{"formula": "gas-phase reaction CH3CHCHCCH → CH2CCHCCH + H2", "xc": "PBE0-D3(BJ)", "remark": "not checked against measurements", "enthalpy change for the reaction at 298 K [kJ mol⁻¹]": 194.8, "ΔS at 298 K and 1 bar [J/(mol K)]": 121}
{"formula": "gas-phase oxidative-addition pathway from IrH(CO)₃ + SiH₄ to IrH₂(SiH₃)(CO)₃", "xc": "r2SCAN-D4//ωB97X-D3(BJ)", "remark": "the same calculation in ωB97M-V missed its lab check on transition metals' reaction enthalpies", "molar reaction enthalpy Δ_rH at T = 298 K [kJ mol⁻¹]": -111.6}
{"formula": "the gas-phase oxygen transfer MoOCl3 + CO → MoCl3 + CO2", "xc": "PW6B95-D3(BJ)//ωB97X-D3(BJ)", "remark": "the same calculation in ωB97M-V missed its lab check on transition metals' reaction enthalpies", "molar reaction enthalpy Δ_rH at T = 298 K [kJ mol⁻¹]": 26.3}
{"formula": "gas-phase reaction cyclo[CH(SiH3)CHCHCHCH] → Cp + SiH3", "xc": "ωB97M-V//PBE0-D3(BJ)", "enthalpy change for the reaction at 298 K [kJ mol⁻¹]": 300.6}